Q: What does rev-vdW-DF2 give for Al(CH3CH(CH2)CH3)(EtCp) adsorbed on Al/Co-terminated CoAl(110) (remark: the program warned about an electronic state)?
A: The nearest surface Co distance from adsorbate Al is 2.44 Å, the shortest Al(adsorbate)–Al(surface) bond length is 2.55 Å, the nearest surface Co distance from adsorbate C is 2.07 Å, the nearest surface Al distance from adsorbate C is 2.23 Å, the r_max(Al–C), adsorbate-internal bonds is 2.24 Å and the longest C–C bond in the adsorbed species is 1.54 Å.